Simulation summary

Q: What does transition-state theory on optB88-vdW//r²SCAN+rVV10 (no better than guessing on published processes) give for the initial uptake of HfCl4 after the inhibitor iodoethane (100 Pa; a layer with a one-molecule gap in each cell wherever it stays) on bare W(110) vs. a-SiO2 (4.1 OH/nm²) (at 10 Pa precursor) (remark: r2SCAN+rVV10 missed its lab check on sticking probabilities; first steps on ideal surfaces, not a film's selectivity; one patch of a glass that a learned potential made; the limits are for a further step that takes 1 s or no time; the slab has a lower form; this approach missed its lab check on selectivity; uptake on W(110) may be too high)?
A: The lower limit of the common logarithm of the W(110)-to-SiO2 uptake-rate ratio at 350 °C is -3.0 and the upper limit of log10(R_W(110)/R_SiO2) for uptake at 350 °C is 0.1.